First-principles data

crystal & case & method & remark & result \\
\hline
4H-polytype SiC(11-20) otherwise covered by H & reaction H(g) + NH2* → NH* + H2(g) (abstraction by a radical) at a surface Si atom, a neighbouring C bears H, 1.07 nm² cell & rev-vdW-DF2//r2SCAN+rVV10 & r2SCAN+rVV10 missed its lab check on barriers & E$_{a}$ from the adsorbed state 0.36 eV; saddle-point energy relative to the separated reactants 0.24 eV; activation energy of the reverse reaction starting from the adsorbed products 0.26 eV; E$_{a}$,overall incl. desorption (largest energy increase from any state to a later one) 0.36 eV \\
methylated amorphous SiO$_{2}$ with 2.8 Si-CH$_{3}$/nm² and 1.4 OH/nm² (model of SiOCH) & diethyl disulfide adsorbed, 1.45 nm² cell & r2SCAN+rVV10 & not checked against measurements; one patch of a glass that a learned potential made; the slab may have a lower form & molecular adsorption energy (negative if bound) -0.75 eV \\
Si$_{0.5}$Ge$_{0.5}$(100) 2×1 with a single F bonded to each dimer atom & etch step F2(g) → F (on a further Ge) + F (on the site's own Ge), with none of the surface's bonds parted (the first reaction of F2 near the Ge-Si dimer bond of (*Ge)2(*SiF)GeF), 1.22 nm² cell & r2SCAN+rVV10 & not checked against measurements; a structure isn't fully relaxed; its electronic state is in doubt; one random arrangement of the alloy & reaction energy referenced to the separated reactants -4.27 eV \\
rutile-structured TiO$_{2}$ & (001) film strained 50% of the way to the lattice of RhO2, space group P42/mnm, the ideal rutile cell's axes a ≤ b & DFT-PBEsol & not checked against measurements & unit-cell dimension a 4.530 Å; unit-cell dimension b 4.530 Å; c-axis lattice constant 2.966 Å; unit-cell volume per formula unit (V/Z) 30.44 Å^3 \\